DFT results

ZrSn2Te6 (P-31m, no. 162) by HSE06 -> DOS near EF (about ±0.2 eV) 0.755 states/eV per atom
Zr3Pd2Zn (P4mm) by HSE06 -> DOS near EF (about ±0.2 eV) 0.624 states/eV per atom
TaMoCo2 (Pmmm, no. 47) by r2SCAN -> DOS near EF (about ±0.2 eV) 0.888 states/eV per atom, directionally averaged bare plasma frequency 6.453 eV, orientation-averaged ρλ product 6.079 10⁻¹⁶ Ω m²
ordered YSi0.75Ge0.25 (Cm, no. 8) by MS1 -> DOS near EF (about ±0.2 eV) 0.471 states/eV per atom